DFT results

| compound | symmetry | case | method | result |
|---|---|---|---|---|
| CoTe | I4/m | - | PBEsol | average DOS within approximately ±0.2 eV of the Fermi level 0.822 states/eV per atom; Voigt–Reuss–Hill shear modulus 35.92 GPa; Hill-averaged Young's modulus 96.91 GPa; C11 129.0 GPa; C12 101.2 GPa; C13 74.48 GPa |
| NiCoFeMn | R3m | ε$_{biax}$ = +4.5% in the (0001) plane | PET-OMat-S (machine-learned potential) | average volume per atom 11.6 Å³ per atom |
| Ge$_{3}$SeTe$_{2}$ | Pmmn | uniaxial [100] strain of -2.4% | PET-OMat-S (machine-learned potential) | average volume per atom 26.1 Å³ per atom |
| ordered Ba$_{0.5}$Sr$_{0.5}$ZrO$_{3}$ | Amm2 | ε$_{biax}$ = +2% in the (100) plane | PBEsol | lattice parameter a 8.220 Å; lattice constant b 5.995 Å; cell length c 6.012 Å; density ρ 5.643 g/cm^3; avg. NN distance r$_{NN}$ 2.192 Å; minimum distance from Ba to its nearest neighbors 2.836 Å |